Computed values

[rev-vdW-DF2] trigonal PbSi3C3Sn [P3m1, No. 156], isolated sheet, 1L: ⟨dNN⟩ = 2.062 Å, distance between the outermost atomic planes = 10.68 Å, a-axis lattice constant = 3.139 Å
[revPBE] InGaAlP3 [Cm], (010) surface, 8.0 Å film (remark: doubtful: it includes the strain energy of another functional's geometry): surface formation energy = 0.62 J/m2
[DFT (PBE)] Nb, film with its surfaces parallel to the (111) planes, around 10 angstroms thick, outermost niobium swapped out for tungsten: work function Φ = 4.21 eV
[DFT (LDA)] trigonal Ge3C (11-20) [P3m1, No. 156], film thickness 3.6 Å: E_vac − E_CBM = 4.42 eV
[DFT (PBEsol)] rhombohedral In2PSb (11-20) [R3m, No. 160], film thickness 8.9 Å: ionisation energy = 4.89 eV
[PET-OMat-S (machine-learned potential)] cubic GaAuLi2 (1 1 0) [F-43m, No. 216], film thickness 6.5 Å: surface formation energy = 0.77 J/m2
[DFT (PBE)] rhombohedral AlGa2In2P5 [R3m, No. 160]: calculated lowest direct band-gap energy E_dir = 0.842 eV
[DFT (PBEsol)] rhombohedral Ga5As4Sb [R3m, No. 160]: min. optical phonon freq. at Γ (imag. as negative) = 36.85 cm⁻¹
[DFT (PBEsol)] orthorhombic Ga2NP [Pmn21, No. 31]: a-axis lattice constant = 3.483 Å, cell parameter along the b axis = 6.156 Å, unit-cell parameter c = 5.699 Å, crystal density = 5.013 g/cm3, ⟨dNN⟩ = 2.054 Å, mean nearest-neighbour (NN) separation for gallium = 1.990 Å
[rev-vdW-DF2] rhombohedral GeBiSbTe4 [R3m, No. 160], isolated sheet, 2-layer stack (remark: doubtful): ionisation energy = 4.93 eV
[PBE+D3(BJ)] TaMoS3Se [P3m1], neutral Mo vacancy, 24-atom cell: DOS near EF (about ±0.4 eV) = 0.629 states/eV per atom
[DFT (PBE)] MnO, (001) film, about 11 Å thick (remark: not the ground state): a-axis lattice constant = 3.144 Å, ⟨dNN⟩ = 2.221 Å, distance between the outermost atomic planes = 8.988 Å
[DFT (PBEsol)] Ta2NbSi6 [C222], (001) surface, 19.8 Å film: DOS near EF (about ±0.2 eV) = 0.572 states/eV per atom
[DFT (PBE)] tetragonal GaAlAg2Te4 [I-4, No. 82], neutral Al monovacancy (V_Al), 32-atom cell, chemical potentials of the pure elements (remark: doubtful): defect formation energy = 2.61 eV
[LAK] rhombohedral Sn4As3 [R-3m, No. 166], neutral Sn monovacancy (V_Sn) (6-fold site), cell size N_atoms = 28: DOS near EF (about ±0.4 eV) = 0.311 states/eV per atom
[DFT (PBEsol)] monoclinic Sc4AlYN6 [Cm, No. 8] (remark: doubtful: it includes the strain energy of another functional's geometry): formation energy per atom = -1.84 eV/atom
[DFT (PBE)] 4H-Ag (0001), film thickness 4.7 Å: work function Φ = 4.54 eV [lab value: Ag (phase not stated): work function 4.43 eV (approximate, surface-state dependent, photoelectric effect)]
[PBE+D3(BJ)] trigonal Sn2S3Se [P3m1, No. 156], neutral S monovacancy (V_S) (site 5 of 6), 36-atom cell, chemical potentials of the pure elements: defect formation energy = 1.46 eV
[DFT (PBEsol)] rocksalt InAs [Fm-3m, No. 225]: DOS near EF (about ±0.2 eV) = 0.606 states/eV per atom, average vF = 8.096 10⁵ m/s
[DFT (r2SCAN)] molybdenite (MoS2) [P63/mmc, No. 194], neutral interstitial Li atom (Li_i), cell size N_atoms = 24: calculated largest eigenvalue gap in the neighborhood of the Fermi level = 0.947 eV, calculated energy separation between the highest filled and lowest empty states = 0.000 eV
[PBE+D3(BJ)] WVS3Se [P3m1], Cr substituting for V, 1 in 4: a-axis lattice constant = 3.165 Å, unit-cell parameter c = 12.09 Å, average nearest-neighbor distance at the 6-coordinate dopant site = 2.370 Å, relative change in volume per atom = -0.856 %
[DFT (PBE)] orthorhombic MoWNb [Fmm2, No. 42]: DOS near EF (about ±0.2 eV) = 0.473 states/eV per atom, average vF = 8.253 10⁵ m/s
[PBE+D3(BJ)] trigonal MoWS4 [P-3m1, No. 164], substitutional Sb on the Mo site (Sb_Mo), sublattice concentration 1/8: largest on-site spin moment = 0.195 Bohr magnetons
[DFT (PBEsol)] PtSe2, neutral Pt on the Se site (Pt_Se) in a sheet, in the selenium-rich limit, using a cell of 36 atoms: defect formation energy = 3.36 eV